DFT results

At the EAM (force field) level, Ni7Pt5Fe4 in P-4m2, tetragonal (sheared by +4.5% between the [100] and [001] axes) shows an E_strained − E_unstrained of 6.853 meV per atom and a τ_shear of 4.122 GPa.
According to rigid-ion Morse (force field), SnZn2GeO6 in R3, rhombohedral (-4.5% (0001) biaxial strain) has an E_strained − E_unstrained of 56.37 meV per atom and an average in-plane stress (σxx + σyy)/2 (tensile > 0) of -20.80 GPa.
At the PET-OMat-S (machine-learned potential) level, WMgSr2O6 in I4/m, tetragonal (+1.6% axial strain in the [001] direction) shows an E_strained − E_unstrained of 1.628 meV per atom and an applied uniaxial stress (σ > 0 for tension) of 2.502 GPa.
According to PET-OMat-S (machine-learned potential), an atomically thin sheet of P (uniaxial strain εxx = -0.8%, x ∥ shortest lattice vector) has an E_strained − E_unstrained of 0.653 meV per atom and a uniaxial stress (tension positive) of -0.701 N/m.
At the DFT (PBEsol) level, Ga2AgLiO4 in P3m1, trigonal (-2.4% axial strain in the [0001] direction) shows an E_strained − E_unstrained of 2.722 meV per atom and an applied uniaxial stress (σ > 0 for tension) of -2.757 GPa.
According to DFT (PBEsol), Ga4PAsSb2 in Cm, monoclinic (ε_biax = +1.6% in the (001) plane, all other strains zero) has an E_strained − E_unstrained of 5.623 meV per atom and an average in-plane stress (σxx + σyy)/2 (tensile > 0) of 2.166 GPa.
According to PBE+D3(BJ), GaIn3Se4 in P3m1, trigonal (ε_biax = +2% in the (10-10) plane, all other strains zero) has an E_strained − E_unstrained of 4.085 meV per atom and an average in-plane stress (σxx + σyy)/2 (tensile > 0) of 1.098 GPa.
At the PBE+D3(BJ) level, CuO in P63/mmc (+3% biaxial strain in the (0001) plane, other dimensions held) shows an E_strained − E_unstrained of 30.58 meV per atom and an average in-plane stress (σxx + σyy)/2 (tensile > 0) of 11.79 GPa.
According to PBE+D3(BJ), Mo2SeTe3 in P3m1, trigonal (-1% axial strain in the [11-20] direction) has an E_strained − E_unstrained of 1.041 meV per atom and an applied uniaxial stress (σ > 0 for tension) of -1.454 GPa.
At the DFT (PBEsol) level, AlGaSb2 in R3m, rhombohedral (-3% axial strain in the [11-20] direction) shows an E_strained − E_unstrained of 6.931 meV per atom and an applied uniaxial stress (σ > 0 for tension) of -2.562 GPa.
According to PBE+D3(BJ), WZrS4 in P-6m2, hexagonal (+1% (0001) biaxial strain) has an E_strained − E_unstrained of 2.374 meV per atom and an average in-plane stress (σxx + σyy)/2 (tensile > 0) of 2.211 GPa.
According to PET-OMat-S (machine-learned potential), TaNbCo4 in F-43m (+1% uniaxial strain along [001]) has an E_strained − E_unstrained of 0.946 meV per atom and an applied uniaxial stress (σ > 0 for tension) of 2.408 GPa.
According to PET-OMat-S (machine-learned potential), Al2Ga4P3As3 in Cm, monoclinic ([010] axis strained by +3%, remaining dimensions unchanged) has an E_strained − E_unstrained of 7.688 meV per atom and an applied uniaxial stress (σ > 0 for tension) of 3.607 GPa.
According to PET-MAD-S 1.6 (machine-learned potential), rocksalt TaC ([111] axis strained by +2%, remaining dimensions unchanged) has an E_strained − E_unstrained of 5.184 meV per atom and an applied uniaxial stress (σ > 0 for tension) of 7.432 GPa.
At the DFT (r2SCAN) level, BiAlO3 in R3m (+1.2% biaxial strain in the (0001) plane) shows an E_strained − E_unstrained of 3.489 meV per atom and an average in-plane stress (σxx + σyy)/2 (tensile > 0) of 4.473 GPa.
According to DFT (PBEsol), a sheet of Hf2ZrSe6 (-1.5% biaxial strain in its plane) has an E_strained − E_unstrained of 5.134 meV per atom and a mean normal membrane stress (tension positive) of -1.371 N/m.
At the rigid-ion Morse (force field) level, ZrMnO3 in R-3, rhombohedral (+1.6% axial strain in the [1-100] direction) shows an E_strained − E_unstrained of 1.888 meV per atom and an applied uniaxial stress (σ > 0 for tension) of 2.992 GPa.
At the PET-MAD-S 1.6 (machine-learned potential) level, Ti3HfO8 in C2/m, monoclinic (+1% (100) biaxial strain) shows an E_strained − E_unstrained of 2.265 meV per atom and an average in-plane stress (σxx + σyy)/2 (tensile > 0) of 3.321 GPa.
According to DFT (PBEsol), Ru2PtAgAl in I4mm (+1.5% uniaxial strain along [110]) (remark: doubtful) has an E_strained − E_unstrained of 1.690 meV per atom.
At the DFT (PBE) level, Ga2AsSb in P3m1 (+1% biaxial strain in the (0001) plane) shows an E_strained − E_unstrained of 1.955 meV per atom and an average in-plane stress (σxx + σyy)/2 (tensile > 0) of 1.166 GPa.
According to PET-MAD-S 1.6 (machine-learned potential), CdSbS2Br in C2/m, monoclinic ([100] axis strained by +3%, remaining dimensions unchanged) has an E_strained − E_unstrained of 3.237 meV per atom and an applied uniaxial stress (σ > 0 for tension) of 1.304 GPa.
According to MEAM (force field), alpha-Co in P63/mmc, hexagonal (ε_biax = +2.4% in the (0001) plane, all other strains zero) has an E_strained − E_unstrained of 17.03 meV per atom and an average in-plane stress (σxx + σyy)/2 (tensile > 0) of 9.674 GPa.
According to DFT (PBEsol), Li2TaNbO6 in R-3 (+2.4% biaxial strain in the (0001) plane) has an E_strained − E_unstrained of 8.268 meV per atom and an average in-plane stress (σxx + σyy)/2 (tensile > 0) of 5.487 GPa.
According to PET-MAD-S 1.6 (machine-learned potential), wurtzite CdSe in P63mc, hexagonal (+0.8% (0001) biaxial strain) has an E_strained − E_unstrained of 0.892 meV per atom and an average in-plane stress (σxx + σyy)/2 (tensile > 0) of 0.617 GPa.
According to MACE-MPA-0 (machine-learned potential), Co6NbTa in P4/mmm, tetragonal (+2.4% axial strain in the [001] direction) has an E_strained − E_unstrained of 4.807 meV per atom and an applied uniaxial stress (σ > 0 for tension) of 5.294 GPa.
At the DFT (PBE) level, Al2GaIn2Sb5 in Imm2, orthorhombic (sheared by +1.5% between the [010] and [100] axes) shows an E_strained − E_unstrained of 0.396 meV per atom and a τ_shear of 0.260 GPa.
According to MACE-MPA-0 (machine-learned potential), CoFeB2 in I-4m2, tetragonal (+2% axial strain in the [100] direction) has an E_strained − E_unstrained of 1.992 meV per atom and an applied uniaxial stress (σ > 0 for tension) of 4.092 GPa.
At the MACE-MPA-0 (machine-learned potential) level, Sn3SiGe4 in R3, rhombohedral (+2% (0001) biaxial strain) shows an E_strained − E_unstrained of 4.249 meV per atom and an average in-plane stress (σxx + σyy)/2 (tensile > 0) of 1.314 GPa.
At the PET-OMat-S (machine-learned potential) level, 3C-AlN ([111] axis strained by +1.5%, remaining dimensions unchanged) shows an E_strained − E_unstrained of 3.109 meV per atom and an applied uniaxial stress (σ > 0 for tension) of 6.200 GPa.
According to DFT (PBEsol), rock-salt NaCl in Fm-3m (+3% uniaxial strain along [111]) has an E_strained − E_unstrained of 1.629 meV per atom and an applied uniaxial stress (σ > 0 for tension) of 0.985 GPa.
According to PET-OMat-S (machine-learned potential), tetragonal ZrO2 (+3% axial strain in the [001] direction) has an E_strained − E_unstrained of 7.092 meV per atom and an applied uniaxial stress (σ > 0 for tension) of 6.165 GPa.
At the DFT (PBEsol) level, Cs2SnI6 in Fm-3m (+1% uniaxial strain along [001]) shows an E_strained − E_unstrained of 0.022 meV per atom and an applied uniaxial stress (σ > 0 for tension) of 0.051 GPa.